SrCaMn2O6 (P312) by r2SCAN+U → volume 13 Å³/atom